Calculated properties

* rhombohedral calcium zirconate (CaZrO3) [#161]: r2SCAN meta-GGA elastic stiffness constant C11 292 GPa, elastic stiffness constant C12 127 GPa, elastic stiffness constant C13 98.9 GPa, elastic stiffness constant C33 202 GPa, elastic stiffness constant C44 78.3 GPa, elastic stiffness constant C14 3.9 GPa
* orthorhombic Ba2LuInSe5 [#36]: r2SCAN+rVV10 and r2SCAN elastic stiffness constant C44 20.8 GPa, elastic stiffness constant C55 33.9 GPa, elastic stiffness constant C66 26.2 GPa
* orthorhombic KVO2(SO4) [#19]: r2SCAN meta-GGA elastic stiffness constant C44 19.9 GPa, elastic stiffness constant C55 18.7 GPa, elastic stiffness constant C66 14.4 GPa
* monoclinic GaAl(PO4)2 [#5]: r2SCAN meta-GGA elastic stiffness constant C46 -0.1 GPa